Simulation summary

hexagonal BN, vacancy-H pair (V_N–H_i), at the measured lattice, charge -1, spin 1/2, about Cs symmetry, nucleus: B with 3 N at 1.42 to 1.43 Å, 2.39 Å from the atom with the most spin by DD-PBE0 on HSE06 geometries -> isotropic ¹¹B hyperfine coupling constant 5.32 MHz, axial part b of the boron-11 hyperfine tensor (where A∥ = a + 2b) 3.54 MHz, boron-11 quadrupole coupling constant (QCC) 3.61 MHz, spin density integrated over the atom's Voronoi cell 0.051 electrons
Si, B-Pt pair (B_Si–Pt_Si), charge 0, spin 1/2, about C3v symmetry, nucleus: B with 3 Si at 2.06 to 2.07 Å and 1 Pt at 2.16 Å, part of the defect and with the most spin by r2SCAN on HSE06 geometries (remark: in a test radical the isotropic part was over 25% off the all-electron value) -> isotropic ¹¹B hyperfine coupling constant 36.5 MHz, axial part b of the boron-11 hyperfine tensor (where A∥ = a + 2b) 15.7 MHz
4H-SiC, B-for-Si substitution (B_Si), 4H polytype, charge 0, spin 1/2, on the hexagonal site of Si, about Cs symmetry, nucleus: B with 3 C at 1.65 to 1.66 Å, part of the defect, 2.41 Å from the atom with the most spin by r2SCAN on HSE06 geometries (remark: in a test radical the isotropic part was over 25% off the all-electron value) -> isotropic ¹¹B hyperfine coupling constant -6.43 MHz, axial part b of the boron-11 hyperfine tensor (where A∥ = a + 2b) 1.61 MHz